First-principles data

Q: What does r²SCAN give for BaPdZnSi2 in I-4m2?
A: The DOS at the Fermi level is 0.38 per eV per atom.

Task: estimate the r2SCAN+U+rVV10 result for CsMnIn2Cl5 in I4/mcm.
Answer: mean Bader effective charge QB of Cs 0.86 e, mean Bader effective charge QB of Mn 1.39 e, mean Bader effective charge QB of In 0.80 e and mean Bader effective charge QB of Cl -0.77 e